Calculated properties

formula  functional  electron drift velocity under breakdown conditions [10⁷ cm/s]
10 µm of 2H-BP, doped to 2e15 cm⁻³  PBE electron-phonon scattering with PBE bands corrected to HSE06, in an energy-diffusion equation  1.05
3C-BN (10 µm thick, doping 2e15 cm⁻³)  PBE electron-phonon scattering with PBE bands corrected to HSE06, in an energy-diffusion equation  1.63